First-principles data

monoclinic Ag3SnF7 (#8) / r2SCAN / K/G 6.19 / longitudinal speed of sound 3.48 km/s / transverse speed of sound 1.27 km/s / Debye sound velocity vD 1.44 km/s / Debye characteristic temperature 177 K / minimum lattice thermal conductivity 0.57 W m⁻¹ K⁻¹
ThCr2Si2-type SrPd2Sb2 (#139) / r2SCAN / ΔEf -0.82 eV/atom
tetragonal YZr2Ag (#99) / r2SCAN / DOS at the Fermi level 0.73 per eV per atom
orthorhombic BaCu5In2 (#71) / r2SCAN / NN Cu–Cu separation 2.34 Å / distance between the nearest copper and indium atoms 2.64 Å / distance between the nearest barium and copper atoms 3.29 Å
tetragonal Nb2WFe (#123) / r2SCAN / orbital-resolved DOS at EF for Nb 4d (eV⁻¹ per Nb atom) 0.65 / orbital-resolved DOS at EF for W 5d (eV⁻¹ per W atom) 0.47 / orbital-resolved DOS at EF for Fe 3d (eV⁻¹ per Fe atom) 0.61
rhombohedral SrAl2As2 (#166) / r²SCAN+rVV10 shifted to the HSE06 gap / computed optical absorption onset relative to Eg 1.09 eV / E_onset (direct absorption, α = 10/μm) 2.30 eV / direct absorption coefficient at 589 nm 6.4 per μm / photovoltaic efficiency limit of a 0.5 μm film from direct optical transitions 7.5 %
orthorhombic NaSb3O4Br2 (#38) / r2SCAN / atomic volume 18.2 A^3/atom
monoclinic Ba3MoO6 (#14) / r2SCAN / K/G 3.37 / longitudinal speed of sound 4.91 km/s / transverse speed of sound 2.27 km/s / Debye sound velocity vD 2.55 km/s / Debye characteristic temperature 296 K / minimum lattice thermal conductivity 0.80 W m⁻¹ K⁻¹
monoclinic ordered K0.5Li0.5PO3 (#14) / r2SCAN / K 3p orbital occupancy per atom 6.0 / occupied K 3p band centre relative to the VBM -10.75 eV / P 3p orbital occupancy per atom 1.2 / occupied P 3p band centre relative to the VBM -5.33 eV / O 2p orbital occupancy per atom 5.0 / occupied O 2p band centre relative to the VBM -2.61 eV
NaEu(SO4)2 (P21/m) / r2SCAN / electron DOS effective mass 13 m_e / effective density of states in the conduction band at 300 K 1.2e+21 cm^-3 / energy separation to the next conduction band of the same spin 0.00 eV / energy offset to the CBM of the other spin channel 3.98 eV / effective mass of holes 7.4 m_e / density-of-states mass md* for holes 8.4 m_e
monoclinic Sc2TiCo2 (#15) / r2SCAN / mean Bader atomic volume of scandium 11.9 Å^3 / mean Bader atomic volume of titanium 14.2 Å^3 / mean Bader atomic volume of cobalt 22.2 Å^3
orthorhombic MgIn (#51) / r2SCAN / energy width ΔE of the hyperbolic window 0.00 eV / average interband ε₂ between 800 and 2500 nm 54
monoclinic K3Pm2SmO6 (#12) / r2SCAN / electron DOS effective mass 1.5 m_e / effective density of states in the conduction band at 300 K 4.8e+19 cm^-3 / energy separation to the next conduction band 0.71 eV / effective mass of holes 2.7 m_e / density-of-states mass md* for holes 5.1 m_e / NV (300 K) 2.9e+20 cm^-3
Sc5Co2 (C2/c) / r2SCAN / interband ε2 at 0.5 eV 74 / interband ε2 at 0.75 eV 40 / interband ε2 at 1 eV 23 / interband ε2 at 1.25 eV 23 / interband ε2 at 1.5 eV 25 / interband ε2 at 2 eV 22
orthorhombic Rh6CuAl5 (#65) / r2SCAN / Rh 4d orbital occupancy per atom 8.5 / Rh 4d-band center vs. EF (occupied states) -2.96 eV / Cu 3d orbital occupancy per atom 9.7 / Cu 3d-band center vs. EF (occupied states) -2.39 eV / Al 3p orbital occupancy per atom 2.0 / Al 3p-band center vs. EF (occupied states) -4.30 eV
rhombohedral FeSb3(PO4)6 (#146) / HSE06 / computed smallest direct band-gap energy Eg,dir 4.70 eV / bandgap calculated with spin–orbit coupling (SOC) 4.65 eV
orthorhombic iridium(IV) selenide (#62) / r2SCAN / Ir 5d orbital occupancy per atom 7.7 / occupied Ir 5d band centre relative to the VBM -3.36 eV / Se 4p orbital occupancy per atom 4.2 / occupied Se 4p band centre relative to the VBM -4.34 eV
tetragonal Sr2CoMnO6 (#139) / r²SCAN+U / interband ε2 at 0.5 eV 11 / interband ε2 at 0.75 eV 3.7 / interband ε2 at 1 eV 3.1 / interband ε2 at 1.25 eV 2.2 / interband ε2 at 1.5 eV 2.6 / interband ε2 at 2 eV 6.3
Zr2Au (I4/mmm) / r2SCAN / R at λ = 450 nm 60 % / R at λ = 550 nm 56 % / R at λ = 633 nm 60 % / R at λ = 650 nm 59 %
monoclinic CsRbBeF4 (#11) / r2SCAN / stiffness coefficient c11 39.2 GPa / stiffness coefficient c12 11.9 GPa / stiffness coefficient c13 16.8 GPa / stiffness coefficient c22 40.2 GPa / stiffness coefficient c23 16.7 GPa / stiffness coefficient c33 46.9 GPa
triclinic C6H4CuN5 (#2) / r²SCAN+rVV10 / stiffness coefficient c44 16.4 GPa / stiffness coefficient c55 12.7 GPa / stiffness coefficient c66 14.8 GPa / stiffness coefficient c14 1.3 GPa / stiffness coefficient c15 -3.7 GPa / stiffness coefficient c16 -1.9 GPa
monoclinic ErCrO4(OH) (#14) / r2SCAN / distance between the nearest oxygen and hydrogen atoms 0.97 Å / distance between the nearest chromium and oxygen atoms 1.62 Å / distance between the nearest erbium and oxygen atoms 2.23 Å
tetragonal Sc4CSe3 (#139) / r2SCAN / volume-normalised absorption cross-section of a small spherical particle in water over 400–700 nm 10 μm²/μm³ / volume-normalised absorption cross-section of a small spherical particle in water over 700–1350 nm 18 μm²/μm³
monoclinic La5TaN6 (#12) / r2SCAN / interband ε2 at 3 eV 4.7 / interband ε2 at 5 eV 9.1